Computed values

r2SCAN with the gap of HSE06, with independent particles predicts that orthorhombic Ba$_{3}$WN$_{4}$ (Pbca) has a maximum principal index of refraction at λ = 532 nm of 2.48. r2SCAN with the gap of HSE06, with independent particles gives monoclinic Cs$_{4}$HfO$_{4}$ (P2$_{1}$/c) a maximum principal index of refraction at λ = 532 nm of 1.81. r2SCAN with the gap of HSE06, with independent particles predicts that orthorhombic GaAl$_{2}$N$_{3}$ (Cmc2$_{1}$) has a maximum principal index of refraction at λ = 532 nm of 2.14. r2SCAN with the gap of HSE06, with independent particles predicts that orthorhombic ordered Ga$_{0.75}$Al$_{0.25}$N (Pmn2$_{1}$) has a maximum principal index of refraction at λ = 532 nm of 2.25. r2SCAN with the gap of HSE06, with independent particles predicts that cubic La$_{3}$YO$_{6}$ (Ia-3) has a maximum principal index of refraction at λ = 532 nm of 1.98. r2SCAN with the gap of HSE06, with independent particles gives Mg2Ge3O8 (C2/m) a maximum principal index of refraction at λ = 532 nm of 1.82. r2SCAN with the gap of HSE06, with independent particles gives orthorhombic LaLuO$_{3}$ (Pnma) a maximum principal index of refraction at λ = 532 nm of 2.04.